When the gas-phase dissociation SiMe2(OtBu) → SiMe2 + OtBu is calculated with r2SCAN-D4//ωB97X-D3(BJ) (remark: not checked against measurements), the bond dissociation energy (BDE) at 0 K is 3.92 eV.

We ran CCSD(T)//ωB97X-D3(BJ) on the unimolecular decomposition of IrOCl3(g) to IrCl3(g) and O(g) (remark: not checked against measurements; some of this molecule's thresholds have a large triples correction) and found that its bond dissociation energy (BDE) at 0 K is 3.96 eV.

We ran CCSD(T)//ωB97X-D3(BJ) on the gas-phase dissociation SeCl(NEtMe) → SeCl + NEtMe (remark: not checked against measurements) and found that its bond dissociation energy (BDE) at 0 K is 2.39 eV.

When the gas-phase dissociation Ta(NMe2)2 → Ta(NMe2) + NMe2 is calculated with r2SCAN-D4//ωB97X-D3(BJ) (remark: not checked against measurements), the bond dissociation energy (BDE) at 0 K is 3.69 eV.

When the removal of NH2 from gaseous SiF(NH2)3 to leave SiF(NH2)2 is calculated with B2GP-PLYP-D3(BJ)//ωB97X-D3(BJ) (remark: not checked against measurements), the bond dissociation energy (BDE) at 0 K is 4.84 eV.

When the gas-phase dissociation RhMeF → RhF + CH3 is calculated with B2GP-PLYP-D3(BJ)//ωB97X-D3(BJ) (remark: not checked against measurements), the bond dissociation energy (BDE) at 0 K is 2.19 eV.

When the gas-phase dissociation SH(NMe2) → SH + NMe2 is calculated with PBE0-D3(BJ)//ωB97X-D3(BJ) (remark: not checked against measurements), the bond dissociation energy (BDE) at 0 K is 2.44 eV.

We ran r2SCAN-D4//ωB97X-D3(BJ) on the gas-phase dissociation ZrMe4 → ZrMe3 + CH3 (remark: not checked against measurements) and found that its bond dissociation energy (BDE) at 0 K is 2.99 eV.

When the gas-phase dissociation Ag(PF3) → Ag + PF3 is calculated with CCSD(T)//ωB97X-D3(BJ) (remark: not checked against measurements), the bond dissociation energy (BDE) at 0 K is 0.05 eV.

We ran B2GP-PLYP-D3(BJ)//ωB97X-D3(BJ) on the unimolecular decomposition of TiClBr(g) to TiBr(g) and Cl(g) (remark: not checked against measurements) and found that its bond dissociation energy (BDE) at 0 K is 5.06 eV.

We ran B2GP-PLYP-D3(BJ)//ωB97X-D3(BJ) on the unimolecular decomposition of Ir(O)H2(g) to IrH2(g) and O(g) (remark: not checked against measurements) and found that its bond dissociation energy (BDE) at 0 K is 4.69 eV.

When the gas-phase dissociation Si(O)HBr → SiOBr + H is calculated with ωB97M-V//ωB97X-D3(BJ) (remark: not checked against measurements), the bond dissociation energy (BDE) at 0 K is 3.46 eV.

We ran B2GP-PLYP-D3(BJ)//ωB97X-D3(BJ) on the gas-phase dissociation FeMe2 → FeMe + CH3 (remark: not checked against measurements; spin-contaminated) and found that its bond dissociation energy (BDE) at 0 K is 2.78 eV.

We ran r2SCAN-D4//ωB97X-D3(BJ) on the gas-phase dissociation SiMe2(NC4H8) → SiMe2 + NC4H8 (ligand: pyrrolidino) (remark: not checked against measurements) and found that its bond dissociation energy (BDE) at 0 K is 2.94 eV.

We ran PBE0-D3(BJ)//ωB97X-D3(BJ) on the unimolecular decomposition of CoBr(CO)(g) to Co(CO)(g) and Br(g) (remark: not checked against measurements) and found that its bond dissociation energy (BDE) at 0 K is 4.20 eV.

We ran r2SCAN-D4//ωB97X-D3(BJ) on the gas-phase dissociation nBuNH2 → CH3CH2CH2CHNH2 + H (parent molecule: butylamine) (remark: not checked against measurements) and found that its bond dissociation energy (BDE) at 0 K is 3.66 eV.

We ran B2GP-PLYP-D3(BJ)//ωB97X-D3(BJ) on the gas-phase dissociation BMe2(NHtBu) → BMe2 + NHtBu (remark: not checked against measurements) and found that its bond dissociation energy (BDE) at 0 K is 5.47 eV.

When the gas-phase dissociation toluene → CH2Ph + H is calculated with B2GP-PLYP-D3(BJ)//ωB97X-D3(BJ) (remark: not checked against measurements; spin-contaminated), the bond dissociation energy (BDE) at 0 K is 3.88 eV.

We ran CCSD(T)//ωB97X-D3(BJ) on the unimolecular decomposition of GaH2Cl(g) to GaHCl(g) and H(g) (remark: not checked against measurements) and found that its bond dissociation energy (BDE) at 0 K is 3.35 eV.

We ran CCSD(T)//ωB97X-D3(BJ) on the removal of NCO from gaseous Ga(NCO)2 to leave Ga(NCO) (remark: not checked against measurements) and found that its bond dissociation energy (BDE) at 0 K is 2.05 eV.

We ran PBE0-D3(BJ)//ωB97X-D3(BJ) on the unimolecular decomposition of NbI2(g) to NbI(g) and I(g) (remark: not checked against measurements; includes a large, rough spin-orbit shift) and found that its bond dissociation energy (BDE) at 0 K is 3.48 eV.

We ran PBE0-D3(BJ)//ωB97X-D3(BJ) on the gas-phase dissociation GeH3Et → GeH3 + C2H5 (remark: not checked against measurements) and found that its bond dissociation energy (BDE) at 0 K is 3.05 eV.

When the unimolecular decomposition of IrI3(g) to IrI2(g) and I(g) is calculated with B2GP-PLYP-D3(BJ)//ωB97X-D3(BJ) (remark: not checked against measurements; includes a large, rough spin-orbit shift; a ground state's spin is unsure), the bond dissociation energy (BDE) at 0 K is 1.81 eV.

We ran r2SCAN-D4//ωB97X-D3(BJ) on the unimolecular decomposition of POCl2(g) to PCl2(g) and O(g) (remark: not checked against measurements) and found that its bond dissociation energy (BDE) at 0 K is 5.01 eV.